Calculated properties

formula & space group & theory & energy of mixing ΔE_mix (reference states: ZnTe and CdTe, both in space group F4̄3m) [meV/atom] \\
\hline
ordered Zn₀.₂₅Cd₀.₇₅Te & P4̄3m, #215 & DFT-PBE & 7.011 \\